Compound & Space group & Method & Calculated Eg (direct) [eV] \\
\hline
In2GaAlP4 & P3m1 & PBEsol0 & 2.133 \\